| Formula | Symmetry | Case | Method | Remark | Result |
|---|---|---|---|---|---|
| CuSe | P63mc | - | PBEsol+D3(BJ) | - | mean density of states in a window of roughly ±0.2 eV centred on E$_F$ 0.718 states/eV per atom; Fermi velocity averaged over the Fermi surface 4.959 10⁵ m/s |
| molybdenum diphosphide (MoP$_2$) | C2/m | - | GGA-PBEsol | - | enthalpy of formation -0.6 eV/atom |
| A15 Cr3Pt | Pm-3n | started as P42/mmc | vdW-DF-C09 | doubtful: it includes the strain energy of another functional's geometry | enthalpy of formation 0.0 eV/atom |
| scandium mononitride (ScN) | F$\bar{4}$3m | keeping the InN lattice | GGA-PBE | - | Voigt–Reuss–Hill shear modulus 47.27 GPa; Young's modulus (Voigt–Reuss–Hill average) 121.6 GPa; second-order elastic constant C$_{11}$ 134.5 GPa; second-order elastic constant C$_{12}$ 74.93 GPa; second-order elastic constant C$_{44}$ 64.40 GPa |